Calculated properties

[RPBE on r²SCAN geometries] OsAl (Pm-3m), Zn migration by the vacancy mechanism, on Os's site, paired with a vacancy of Os (remark: the same calculation in r2SCAN missed its lab check; an upper bound): activation energy of diffusion at a fixed vacancy concentration = 2.62 eV